Calculated properties

R-3 BiI3(0001) on Pc Ag2ZnSiS4(010)
functional: r2SCAN+rVV10 with HSE06 band edges
valence offset (film less substrate): -0.304 eV
conduction offset (film less substrate): -1.28 eV

Pt (111) (Fm3̄m)/InSe (0001) (P6̄m2) stack
functional: r2SCAN+rVV10 with HSE06 band edges
remark: this method failed a lab check: a barrier's change between two metals on one substrate
electron barrier: 0.145 eV
hole barrier: 0.956 eV

R-3c Ti2O3(11-20) on Fm-3m CaO(100)
functional: r2SCAN+rVV10 with HSE06 band edges
remark: this method failed a lab check: a barrier's change between two metals on one substrate
electron barrier: 1.51 eV
hole barrier: 3.80 eV

ZnInNS (Pca2₁, no. 29)
functional: DFT (r2SCAN)
volume: 17.4 Å³/atom

MnIr (110) (P4/mmm)/Ba₂HfS₄ (110) (I4/mmm)
functional: r2SCAN+rVV10
remark: this method failed a lab check: work of separation
work of separation: 1.74 J/m²

CoTa/Al₂O₃ gate stack
functional: DFT (r2SCAN)
remark: a learned potential made the glass; this method failed a lab check: effective work function on HfO₂
effective work function: 3.85 eV

ScZrVOs₃ (P4mm, no. 99)
functional: DFT (r2SCAN)
density: 13.24 g/cm³
energy above competing phases: 61 meV/atom
cohesive energy: 6.87 eV/atom
states at Fermi level: 0.28 per eV per atom

Al (100) (Fm3̄m)/LaOBr (001) (P4/nmm) stack
functional: r2SCAN+rVV10 with HSE06 band edges
remark: this method failed a lab check: a barrier's change between two metals on one substrate
electron barrier: 1.54 eV
hole barrier: 3.48 eV